Calculated properties

## blue gold (AuIn2), Si_Au center, substituted fraction x = 1/8
MS1 results
density of states within about 0.4 eV of the Fermi level: 0.335 states/eV per atom

## ordered Sn0.125Ge0.75Si0.125 [Cm]
r2SCAN results
density of states within about 0.4 eV of the Fermi level: 0.044 states/eV per atom

## YFe4Ni8 [C2/m], O_i⁰ center, supercell of 26 atoms
HSE06 results
density of states within about 0.4 eV of the Fermi level: 0.195 states/eV per atom
spin polarisation near the Fermi level: 12.05 %
net spin moment of the cell: 36.51 μB
largest spin moment on one atom: 3.274 μB

## Mo3RuN4 [P-6m2]
HSE06 results
density of states within about 0.4 eV of the Fermi level: 0.422 states/eV per atom